Calculations on B2 AlIr with SCAN yield a mean Fermi velocity of 4.420 10⁵ m/s.
Calculations on ZrHfSi2 (Pmmm) (on the lattice of ZrTiSi2) with DFT (LDA) yield a mean Fermi velocity of 5.800 10⁵ m/s.
With DFT-PBE, we obtain for RuCo2Cu (Cm) (-1.5% biaxial strain in the (100) plane) a mean Fermi velocity of 2.611 10⁵ m/s, a spin polarisation near the Fermi level of -33.29 %, a largest spin moment on one atom of 1.755 μB and an energy relative to the unstrained cell of 8.959 meV/atom.
Calculations on tetragonal Ga1 N2 Y1 (P4/mmm, tetragonal) with DFT (LDA) yield a mean Fermi velocity of 3.267 10⁵ m/s.
Calculations on hexagonal Co1 Fe2 Ni1 (P6̄m2, hexagonal) with DFT-PBEsol yield a mean Fermi velocity of 2.180 10⁵ m/s, a largest spin moment on one atom of 2.049 μB, a Drude plasma energy (mean over directions) of 5.217 eV, a Drude plasma energy (in the basal plane) of 5.548 eV, a Drude plasma energy (along c) of 4.481 eV and a resistivity times mean free path, ρλ (mean over directions) of 5.769 10⁻¹⁶ Ω m².
Calculations on orthorhombic Si2 Ti1 V1 (Cmmm, orthorhombic) (P = 4 GPa) with LAK (remark: doubtful) yield a mean Fermi velocity of 3.922 10⁵ m/s.
With DFT-PBEsol, we obtain for rhombohedral Er1 Se2 Tl1 (R3̄m, rhombohedral) a mean Fermi velocity of 0.907 10⁵ m/s and a largest spin moment on one atom of 2.661 μB.
With DFT-PBEsol, we obtain for L12 Ni3Fe (Pm-3m) (remark: doubtful) a mean Fermi velocity of 2.884 10⁵ m/s.